Task: estimate the DFT-HSE06 result for InTaNi2 [P4/mmm, #123].
Answer: mean atomic volume 15 A^3/atom

Task: estimate the r2SCAN+D3(BJ)-ATM result for Sc2CuIn3 [P3m1, #156].
Answer: formation energy per atom -0.4 eV atom⁻¹